First-principles data

## rubidium tetrachloropalladate (Rb$_2$PdCl$_4$) (I4/mmm, tetragonal)
r2SCAN meta-GGA results
calculated band gap: 0.0 eV

## rubidium aluminate (RbAlO$_2$) (Fd$\bar{3}$m, cubic)
HSE06 hybrid DFT results
calculated band gap: 5.1 eV

## NaPN2 (R-3m)
HSE06 hybrid DFT results
calculated band gap: 5.0 eV

## TlAtF6 (P3m1)
HSE06 hybrid DFT results
calculated band gap: 5.1 eV